DFT results

fluorinated m-HfO2(-111) slab with 18.3 F atoms per nm² of surface, C atom (bonded to 3 H and O) of intact adsorbed SiMe3(OMe), adsorbed at a surface density of 0.76 × 10¹⁴ per cm² by r2SCAN on r2SCAN+rVV10 geometries (remark: the surface is metastable, as it has a lower form; a bond of the surface opens) => ground-state q_Bader(C) 0.36 e, final-state Bader charge of C, including the core-hole charge -0.61 e, adsorbate Bader electron gain in the core-hole state (overstates charge transfer) 0.11
(101) surface of α-cristobalite SiO2 with a single-silanol density of 4.9 nm⁻², C atom (in C4H10O2Sb; bonded to 2 H, O and C; C-O 1.44 Å, C-C 1.51 Å) of the adsorbed product of the step O-H* + Sb(OEt)3 → O-Sb(OEt)2* + EtOH, adsorbed at a surface density of 0.61 × 10¹⁴ per cm² by r2SCAN on r2SCAN+rVV10 geometries (remark: the product may have lower forms; less sure, as electrons probably drifted into a level that the hole pulls down) => final-state Bader charge of C, including the core-hole charge -0.56 e, adsorbate Bader electron gain in the core-hole state (overstates charge transfer) 0.10